Computed values

According to r²SCAN, solute Os atoms in tungsten carbide [#187] (rich limits set by the pure elements or spontaneous vacancies, ignoring other compounds) (remark: this method missed its lab check) has an activation energy for W-vacancy-mediated diffusion at equilibrium under W-rich conditions, referenced to the most stable site of 10.48 eV and a Q (V_W mechanism, equilibrium, C-rich, from the most stable site) of 10.02 eV.